Within r2SCAN+U, nickel scandium tantalum oxide (Ni2ScTaO6) (space group R3) is found to have a Ta quadrupolar coupling constant CQ (absolute value) of 593 MHz and a highest nuclear quadrupole resonance frequency of tantalum of 127 MHz.
MgTi4S8 (space group R-3m) was studied in r²SCAN, where its average Bader volume of Mg equals 5.3 Å3, its average Bader volume of Ti equals 9.1 Å3 and its average Bader volume of S equals 25.5 Å3.
yttrium aluminum carbide (YAl3C3) (space group P63/mmc) was studied in GW (G0W0@HSE06), where its calculated bandgap equals 0.9 eV.
Within r²SCAN, Sr2CuGe2Si (space group Fmmm) is found to have an imaginary part of the interband dielectric function at 0.5 eV of 14, an imaginary part of the interband dielectric function at 0.75 eV of 20, an imaginary part of the interband dielectric function at 1 eV of 14, an imaginary part of the interband dielectric function at 1.25 eV of 9.3, an imaginary part of the interband dielectric function at 1.5 eV of 8.1 and an imaginary part of the interband dielectric function at 2 eV of 17.
Within r2SCAN+rVV10 shifted to the HSE06 gap, CeBr4 (space group C2/m) is found to have a calculated absorption edge offset above Eg of 0.05 eV, a photon energy at which the direct absorption coefficient reaches 10 μm⁻¹ of 2.18 eV, a direct absorption coefficient at 589 nm of 1.9 per μm and a limiting efficiency of a 0.5-micrometre-thick solar cell based on the direct absorption spectrum of 20.4 %.
the Zr-Cr-Al compound Zr6CrAl2 (space group P-62m) was studied in r2SCAN with spin–orbit coupling, where its magnetic anisotropy energy density equals 0.041 MJ/m³ and its anisotropy energy E_ani equals 0.049 meV per magnetic atom.
Within r2SCAN+rVV10, C11H10Cl2N4OZn (space group Fdd2) is found to have an average Bader volume of Zn of 12.1 Å3, an average Bader volume of C of 10.1 Å3, an average Bader volume of O of 15.7 Å3, an average Bader volume of N of 14.0 Å3, an average Bader volume of H of 5.7 Å3 and an average Bader volume of Cl of 34.6 Å3.
Within r2SCAN+rVV10 shifted to the HSE06 gap, CeYH2I4 (space group P-6m2) is found to have a RI at 589 nm (polarization ⊥ c) of 2.13 and a c-axis refractive index at 589 nm of 2.10.
barium bismuth vanadium oxide (Ba2BiV3O11) (space group P21/c) was studied in r²SCAN, where its hole effective mass along [010] equals 6.5 m0 and its m* of holes at 2° from the a-axis equals 14 m0.
Within r²SCAN, the Ir-Al compound Ir5Al6 (space group Immm) is found to have a real permittivity ε′ at 633 nm of 6.1 and an ε2 at 633 nm of 20.
Within r2SCAN+rVV10, La6Sb3As2Se (space group C2/m) is found to have an atomic volume of 32 Å^3/atom.
the Ti-Ta-Mo compound Ti4TaMo (space group C2/m) was studied in r²SCAN, where its titanium 3d density of states at the Fermi energy per eV per titanium atom equals 1.15, its tantalum 5d density of states at the Fermi energy per eV per tantalum atom equals 1.00 and its molybdenum 4d density of states at the Fermi energy per eV per molybdenum atom equals 0.51.
Within r²SCAN, V4AuSiC2 (space group P-6m2) is found to have a lightness (L*) of 78, a CIE 1976 a* coordinate of 5, a CIELAB b* of 4 and a chroma (C*ab) of 6.
Within r²SCAN, Ti2Nb4C3S3 (space group C2/c) is found to have an elastic stiffness C46 of 0.3 GPa.
Sn4TeS3 (space group Pmn21) was studied in r2SCAN+rVV10, where its E_f equals -0.4 eV per atom.
TlBiS2 (space group R-3m) was studied in r2SCAN+rVV10 shifted to the HSE06 gap, where its RI at 589 nm (polarization ⊥ c) equals 4.31 and its c-axis refractive index at 589 nm equals 4.56.